crystal	symmetry	method	remark	formation energy per atom [eV per atom]
Ca2WSe5	C2	DFT-LDA	doubtful: it includes the strain energy of another functional's geometry	-0.91
Rb2TiF6 (rubidium hexafluorotitanate)	Fm-3m	DFT-LDA	-	-3.46
MgSc3Co2	P4/mmm	HSE	-	-0.41
Ir2BiSbP2	P21	HSE	-	-0.62
Cu3InSb	P-6m2	r²SCAN+rVV10	-	0.13
YScNi2Al4	Amm2	GGA-PBEsol	-	-0.65
Na2AcYTe4	P2/m	rVV10	doubtful: it includes the strain energy of another functional's geometry	-1.33
ordered RbCl0.25Br0.75	Pm-3m	PET-MAD-S 1.6 (machine-learned potential)	-	-2.13